First-principles data

crystal	symmetry	theory	result
hexagonal CoSiTi	P$\bar{6}$2m, #189	r2SCAN	atomic volume 12.8 Å³/atom
cubic CoInRuTa	F$\bar{4}$3m, #216	r2SCAN	Ta 5d orbital occupancy per atom 3.9; tantalum 5d band centre (filled states only, Fermi level at zero) -2.99 eV; Co 3d orbital occupancy per atom 7.8; cobalt 3d band centre (filled states only, Fermi level at zero) -2.42 eV; Ru 4d orbital occupancy per atom 7.4; ruthenium 4d band centre (filled states only, Fermi level at zero) -2.67 eV
orthorhombic Te$_{4}$Y$_{2}$Zn	Pnma, #62	r²SCAN shifted to the HSE06 gap + SOC	refractive index for 589 nm light polarised parallel to the a-axis 3.31; refractive index at 589 nm for light polarized along b 3.38; refractive index along the c axis at 589 nm 3.31
K2VH2F8	P21/c	r²SCAN+U	ΔE$_{hull}$ 0.0 meV/atom; density ρ 2.64 g cm⁻³
trigonal CoCsIO$_{6}$	P312, #149	r2SCAN	basal-plane hole effective mass 12 m_0
orthorhombic Cu$_{2}$Fr$_{2}$Te$_{4}$V	C222, #21	r²SCAN+rVV10	average Bader charge of Fr 0.76 e; average Bader charge of Cu 0.20 e; average Bader charge of V 1.16 e; average Bader charge of Te -0.77 e
tetragonal AgFe$_{2}$Pd$_{3}$	P4/mmm, #123	r2SCAN	unscreened free-electron (Drude) plasma energy 6.36 eV; lowest bare plasma energy over all polarisations 5.92 eV; −ε$_{1}$/ε$_{2}$ at 633 nm 0.33; solar energy absorption of an opaque layer 34 %; T$_{vis}$ of a 10 nm film 23 %; hyperbolic bandwidth 0.00 eV
monoclinic Cu$_{3}$S$_{16}$Ti$_{8}$	C2/m, #12	r2SCAN	partial DOS of Cu 3d states at E$_{F}$ per eV and Cu atom 0.16; partial DOS of Ti 3d states at E$_{F}$ per eV and Ti atom 1.04; partial DOS of S 3p states at E$_{F}$ per eV and S atom 0.12
orthorhombic SrHAsO$_{4}$·H$_{2}$O	Pbca, #61	r2SCAN	shortest H–O bond length 0.98 Å; shortest As–O bond length 1.67 Å; shortest Sr–O bond length 2.55 Å
monoclinic Cu$_{2}$In$_{3}$Sr$_{2}$	C2/m, #12	r2SCAN	E$_{f}$ -0.31 eV per atom
hexagonal As$_{4}$AtKO$_{6}$	P6/mmm, #191	r²SCAN+rVV10	m$_{e}$* (∥ ab) 0.37 m_0; m$_{e}$* along c 0.90 m_0
monoclinic Cl$_{6}$CrCsFe	C2, #5	r²SCAN+U+rVV10 shifted to the HSE06 gap	long-wavelength refractive index 1.76; electronic dielectric constant 3.11; n(589 nm) 1.81; double refraction at long wavelengths 0.021; birefringence at 589 nm 0.034; absorption threshold for vertical transitions at α = 1 μm⁻¹ 2.73 eV